{"compound": "LaPd3S4", "space_group": "Pm-3n", "method": "a calculation of the electrons' pair interaction (RPA screening on LDA's bands)", "Coulomb parameter μ": 0.37}
{"compound": "TiPd3Pt4", "space_group": "I4/mmm", "method": "a calculation of the electrons' pair interaction (RPA screening on LDA's bands)", "Coulomb parameter μ": 0.59}